First-principles data

Calculations on CH2CHOH adsorbed on Rh(111) with rev-vdW-DF2 (remark: this method missed its lab check) yield an adsorbate binding energy (negative = attractive) of -1.33 eV and a reaction energy to form it from the gases CH4, H2O and H2 of 1.62 eV.
Calculations on dissociation of adsorbed Al(CH3O)Cl2 into Al(CH3O)Cl* and Cl* on Al-terminated Al3Ta(110) with r2SCAN+rVV10//rev-vdW-DF2 (remark: the same calculation in rev-vdW-DF2 missed its lab check) yield an energy barrier for the surface reaction from the adsorbed initial state of 0.66 eV and an E_TS − E(gas-phase reactant) of -2.36 eV.
Calculations on the reaction Al(Cp)* → Al* + (Cp)* on Al/Ir-terminated IrAl(110) with rev-vdW-DF2 (remark: this method puts whole depositions too far uphill) yield a reaction energy E_rxn, non-interacting separate adsorbates of 0.46 eV.
With transition-state theory on r2SCAN+rVV10 (no better than guessing on published processes), we obtain for the initial uptake of (2,4-dimethylpentadienyl)(ethylcyclopentadienyl)ruthenium after the inhibitor aniline (100 Pa; a layer with a one-molecule gap in each cell wherever it stays) on bare TiN(100) versus amorphous Si3N4 with 4.3 NH2 and 4.3 NH per nm² (precursor at 10 Pa) (remark: this method missed its lab check on sticking probabilities; first steps on ideal surfaces, not a film's selectivity; one patch of a glass that a learned potential made; the slab has a lower form; this approach missed its lab check on selectivity; uptake on Si3N4 may be too low; uptake on TiN(100) is rough) a base-10 logarithm of the TiN(100)-to-Si3N4 uptake rate ratio at 250 °C of -25.4 and a base-10 logarithm of the TiN(100)-to-Si3N4 uptake rate ratio at 350 °C of -22.3.
With HSE06 + Boltzmann transport with a constant mean free path, we obtain for CdHf (P4/nmm) (cell and coordinates from the r²SCAN meta-GGA) (remark: not checked against measurements) an orbital MR (B ⊥ I, Bλ = 100 T nm, three-axis average) of 0.93 %, an orbital MR (B ⊥ I, Bλ = 1000 T nm, three-axis average) of 41 %, an orbital Δρ/ρ (B ∥ I, three-axis average, Bℓ = 100 T nm) of 0.55 % and an orbital Δρ/ρ (B ∥ I, three-axis average, Bℓ = 1000 T nm) of 19 %.
With rev-vdW-DF2, we obtain for Al-terminated RuAl(100) with subsurface interstitial B (most stable subsurface site at depths of 2.15 to 4.3 Å, 1.4 B per nm²) a maximum displacement of the host atoms of 0.56 Å and a lattice distortion energy of the host of 1.63 eV.
Calculations on gaseous BH3(CO)⁻ (doublet, anion of: carbonyltrihydridoboron) with ωB97X-D3(BJ) yield a smallest boron–hydrogen internuclear separation (central atom to ligand) of 1.228 Å, a longest center-to-ligand B–H distance of 1.234 Å, an interatomic distance d(B-C) of 1.633 Å, a smallest angle subtended at boron by its carbon and hydrogen neighbours of 107 degrees, a widest angle at boron between B–C and B–H bonds of 110 degrees and a smallest H–B–H bond angle of 109 degrees.
With optB88-vdW//rev-vdW-DF2, we obtain for CH3C(O)2CHC(CH2)O* on Ru(10-11) (remark: the same calculation in rev-vdW-DF2 missed its lab check) a reaction energy to form it from the gases CH4, H2O and H2 of 3.30 eV.
Calculations on the reaction [C6H5S]* + Mo(CO)6 → [C6H5S]Mo(CO)5* + CO at a full inhibitor layer of benzenethiol (bound by PhSH + OH* → C6H5S* + H2O; 2.7 per nm²) on amorphous Al2O3 with 7.2 OH per nm² (1.11 nm² cell, gas at 10 Pa) with transition-state theory on r2SCAN+rVV10 (remark: not checked against measurements; from a constrained structure, not a true saddle; one patch of a glass that a learned potential made; the slab has a lower form; with estimated vibrations) yield a log10 of the net turnover frequency in s⁻¹ at 150 °C, neglecting competing reactions of -7.2, a log10 of the net turnover frequency in s⁻¹ at 250 °C, neglecting competing reactions of -5.9 and a log10 of the net turnover frequency in s⁻¹ at 350 °C, neglecting competing reactions of -5.0.
With PBE0-D3(BJ)//ωB97X-D3(BJ), we obtain for the gas-phase DEA pathway of MoCl(CO)3 with MoCl(CO)2⁻ as the ionic fragment and CO as the neutral fragment (remark: not checked against measurements) a thermochemical threshold E_th(0 K) of -0.45 eV.
Calculations on the etch step *NH2 + *NH → *N + NH3(g) (NH3 forming from NH2 and a neighbouring NH; once the site has reacted with 3 HF) on bare β-Si3N4(0001) (1.50 nm² cell) with ωB97M-V//r2SCAN+rVV10 (remark: not checked against measurements; the initial surface may have a lower form; the surface is metastable, as it has a lower form) yield an E_act of 1.19 eV, a reverse activation energy from the adsorbed products of 1.40 eV and an overall barrier including desorption (largest rise from any state to a later one) of 2.49 eV.
Calculations on the gas-phase dissociative ionization e⁻ + RhO(OH)2 → Rh(OH)2⁺ + O + 2 e⁻ with CCSD(T)//ωB97X-D3(BJ) (remark: not checked against measurements; some of this molecule's thresholds have a large triples correction; a ground state's spin is unsure) yield a thermochemical threshold E_th(0 K) of 13.07 eV.